DFT results

Ti4TaC4 [I4/m] | r2SCAN | mean Bader basin volume (Ti): 8.8 Å³ | mean Bader basin volume (Ta): 16.7 Å³ | mean Bader basin volume (C): 12.8 Å³
cubic Ca₃Ge₃Mo₂O₁₂ [Ia-3d] | r²SCAN+U | mean Bader basin volume (Ca): 11.5 Å³ | mean Bader basin volume (Ge): 7.9 Å³ | mean Bader basin volume (Mo): 12.4 Å³ | mean Bader basin volume (O): 13.7 Å³
SnTeI6 [C2/m] | r²SCAN+rVV10 | states at Fermi level with spin-orbit coupling: 0.04 per eV per atom
orthorhombic AlOF [Pmmn] | HSE06 | calculated band gap: 7.72 eV
monoclinic K₂Na₃P₃O₁₀ [C2/c] | r2SCAN | electrons per atom (filled shells, K 3p): 6.0 | band centre from the valence band top (filled shells, K 3p): -11.35 eV | electrons per atom (filled shells, P 3p): 1.1 | band centre from the valence band top (filled shells, P 3p): -5.05 eV | electrons per atom (filled shells, O 2p): 5.1 | band centre from the valence band top (filled shells, O 2p): -2.63 eV
orthorhombic RbCuThS₃ [Cmcm] | HSE06 | calculated band gap: 2.99 eV
hexagonal Y₆MnTe₂ [P-62m] | r²SCAN+rVV10 | resistivity times mean free path along worst axis: 63.2 ×10⁻¹⁶ Ω m² | spin polarisation of current: -14 %
monoclinic Ag₅Mn₂F₁₂ [C2/m] | r²SCAN+U | energy above hull: 50 meV/atom | density: 5.29 g/cm³